Computed values

CrPt6Pb [P4/mmm] by PBEsol+SOC => density of electronic states g(E) within roughly 0.2 eV on either side of the Fermi level 1.002 states/eV per atom, maximum local spin moment 2.634 μ_B, maximum absolute site-resolved orbital moment m_orb 0.197 μ_B